Within r2SCAN+rVV10 with HSE06 band edges, a N_Se center in K4GeSe4 (P-43n, No. 218) (at (0.4, 0.4, 0.4) on a 8e lattice site) is found to have a transition level above valence band (+1/0) of 0.78 eV, a transition level below conduction band (+1/0) of 2.46 eV, a transition level above valence band (0/-1) of 1.89 eV and a transition level below conduction band (0/-1) of 1.34 eV.

Within r2SCAN, the (011) face of B19′ ZrCu martensite (Cu-terminated, with Zr beneath) is found to have an outer atoms move out from slab middle (Cu) of -0.04 Å.

Within r2SCAN, a self-trapped hole in Cu2HgGeSe2S2 (C2, No. 5) (remark: no self-trapped carrier was found) is found to have a trapping energy of 0.00 eV.

Within HSE06, a Se_Cl center in LiNb6Cl19 (Pmma, No. 51) (4j, frac. coords. 0.15 0.5 0.93) is found to have a transition level above valence band (0/-1) of 1.17 eV and a transition level below conduction band (0/-1) of 0.51 eV.

Within r2SCAN, the (011) face of Na2TmWO4(PO4) (Ibca, No. 73) (Na-terminated, with Tm beneath) (remark: 4f levels left out) is found to have a filled surface states above valence top of 0.32 eV and a tensile surface stress averaged over directions of 0.3 N/m.

The (0001) surface of CaNi3 (R-3m) (ending in Ca over 3 Ni) was studied in r2SCAN, where its work function equals 2.08 eV.

A Mg_Ga center in Sr2ScGaS5 (Cmc2_1, No. 36) was studied in r2SCAN with HSE06 band edges, where its zero phonon line (electron capture at charge 0) equals 2.35 eV, its relaxation energy (electron capture at charge 0) equals 0.91 eV, its mean phonon energy (electron capture at charge 0) equals 28 meV, its lower bound on the Huang Rhys factor (electron capture at charge 0) equals 32.8, its classical barrier to nonradiative capture (electron capture at charge 0) equals 0.57 eV and its emission peak if radiative (electron capture at charge 0) equals 1.44 eV.

Within r2SCAN with HSE06 band edges, Mg on Cu's site in delafossite YCuO2 (R-3m) is found to have a zero phonon line (hole capture at charge 0) of 2.56 eV, a relaxation energy (hole capture at charge 0) of 0.63 eV, a mean phonon energy (hole capture at charge 0) of 57 meV, a classical barrier to nonradiative capture (hole capture at charge 0) of 1.49 eV, an emission peak if radiative (hole capture at charge 0) of 1.93 eV and an emission width at 300 K (hole capture at charge 0) of 0.50 eV.

A V_N center in Ge2ON2 (Cmc2_1, No. 36) was studied in HSE06 (remark: further charges may be stable), where its transition level above valence band (+3/+1) equals 0.52 eV, its transition level below conduction band (+3/+1) equals 3.91 eV, its transition level above valence band (+1/0) equals 2.77 eV, its transition level below conduction band (+1/0) equals 1.67 eV, its transition level above valence band (0/-1) equals 2.82 eV and its transition level below conduction band (0/-1) equals 1.61 eV.

A Li_Ca center in Ca3Zn3Te2O12 garnet was studied in r2SCAN with HSE06 band edges (remark: further charges may be stable), where its zero phonon line (electron capture at charge 0) equals 2.97 eV, its relaxation energy (electron capture at charge 0) equals 1.10 eV, its mean phonon energy (electron capture at charge 0) equals 55 meV, its lower bound on the Huang Rhys factor (electron capture at charge 0) equals 20.1, its classical barrier to nonradiative capture (electron capture at charge 0) equals 0.80 eV and its emission peak if radiative (electron capture at charge 0) equals 1.87 eV.

The (01-1) face of Sb8Se9S3 (P-1, No. 2) (terminated by 2 Se, with 2 Se beneath, from the bulk band edges) was studied in HSE06, where its electron affinity equals 4.51 eV.

A V_Te center in monoclinic GaTe (C2/m, No. 12) (Wyckoff position 4i (0.34, 0, 0.32)) was studied in r2SCAN+rVV10 with HSE06 band edges, where its unpaired electrons (charge 0) equals 0.00, its unpaired electrons (charge -1) equals 1 and its unpaired electrons (charge -2) equals 0.00.

The (101) face of Fe2Al3 (I4/mmm, No. 139) (terminated by half a plane of Al, with Al and Fe beneath) was studied in r2SCAN, where its outer atoms move out from slab middle (Al) equals -0.16 Å.

A random alloy of (Lu0.75Gd0.25)2O3 (Ia-3, No. 206) was studied in r2SCAN, where its mixing energy equals 6.9 meV/atom, its interaction parameter equals 0.092 eV per shared site, its net spin moment equals 0.00 μB/atom, its density equals 9.01 g/cm³ and its volume above Vegard's law equals 0.0 %.

Migration of the Sr_Hf–V_Hf pair in monoclinic HfO2 (6- charge state) was studied in RPA+ on HSE06's orbitals (remark: The guest and the vacancy have formal charges of one sign, so they may repel, and be kept together only by the definition; this method missed its lab check), where its migration barrier (within the (1 0 0) plane) equals 3.46 eV.

Within r2SCAN+rVV10, the (110) face of C9H7BrCuN3O2 (P-1, No. 2) (CuH-terminated, with H beneath) is found to have an outer atoms move out from slab middle (Cu) of -0.80 Å and an outer atoms move out from slab middle (H) of -0.23 Å.

A H_i center in Sr2GeSe4 (Ama2, No. 40) (in the growth environment that most promotes this defect) was studied in r2SCAN+rVV10 with HSE06 band edges, where its formation energy with Fermi level in mid gap equals 1.45 eV.

Within r2SCAN, the (101) face of FeSeS (Pmn2_1, No. 31) (S-terminated, with Fe beneath, from the bulk band edges) is found to have an ionization potential of 5.10 eV.

Within r2SCAN, the O_P–H_i pair in zincblende InP (remark: O_P–H_i(0) has rearranged away from the named sites) is found to have a transition level above valence band (+2/0) of 0.48 eV.

The (001) face of MgIn2SnAs4 (I-42m, No. 121) (terminated by half a plane of In, with 2 As beneath, from the bulk band edges) was studied in HSE06, where its electron affinity equals 4.16 eV.

Within r2SCAN, the (0001) face of MgGeF6 (R-3, No. 148) (terminated by half a plane of Mg, with 3 F beneath, from the bulk band edges) is found to have an ionization potential of 11.62 eV.

The (100) face of Mo3NiB3 (Cmcm, No. 63) (Mo3NiB3-terminated, with Mo3NiB3 beneath) was studied in r2SCAN, where its work function equals 4.35 eV.

An I_Te center in BaMgTe2 (Pnma, No. 62) (4c lattice site at (0.13, 0.25, 0.75) in reduced coordinates) was studied in r2SCAN+rVV10 with HSE06 band edges, where its transition level above valence band (+1/0) equals 1.93 eV and its transition level below conduction band (+1/0) equals 0.02 eV.

Zinc diffusing interstitially in ordered inverse spinel Zn2TiO4 (ion charge: 2, path: the easiest) was studied in HSE06 on a learned potential's paths, where its migration barrier equals 0.23 eV.

Within r2SCAN, a neutral V_Pt center in L12 Pt3Sn (μ_Pt at the Pt-rich limit) is found to have a formation energy of 0.59 eV.

The (001) surface of AgCuAl2S4 (I-42m) (ending in Ag (out of AgCu) over 2 S, from the bulk band edges) was studied in HSE06, where its electron affinity equals 2.50 eV.

The (110) face of chalcopyrite AgGaSe2 (I-42d, No. 122) (Se-terminated, with AgGa beneath) was studied in r2SCAN+rVV10, where its tensile surface stress averaged over directions equals 0.8 N/m.

A F_O center in baddeleyite TiO2 (at (0.44, 0.18, 0.65) on a 4e lattice site) was studied in r2SCAN with HSE06 band edges (remark: further charges may be stable), where its unpaired electrons (charge +1) equals 0.00 and its unpaired electrons (charge 0) equals 1.

A vanadium-on-aluminum substitution in cubic AlAs was studied in HSE06, where its transition level above valence band (0/-1) equals 1.70 eV and its transition level below conduction band (0/-1) equals 0.40 eV.

Within r2SCAN, the (10-11) face of CaLa5In3 (P-62m, No. 189) (Ca-terminated, with LaIn beneath and, on the other side, In-terminated, with La beneath) is found to have a mean surface energy of 0.89 J/m² and a mean tensile surface stress averaged over directions of 0.7 N/m.

Within r2SCAN, a random alloy of YV0.75P0.25O4 (I4_1/amd, No. 141) is found to have a mixing energy of 3.0 meV/atom, an interaction parameter of 0.096 eV per shared site, a density of 4.24 g/cm³ and a volume above Vegard's law of 0.1 %.

Within HSE06, a S_i center in 4H-ZnS is found to have a zero phonon line (electron capture at charge +1) of 2.79 eV, a relaxation energy (electron capture at charge +1) of 0.52 eV, a mean phonon energy (electron capture at charge +1) of 38 meV, a classical barrier to nonradiative capture (electron capture at charge +1) of 2.49 eV, an emission peak if radiative (electron capture at charge +1) of 2.28 eV and an emission width at 300 K (electron capture at charge +1) of 0.42 eV.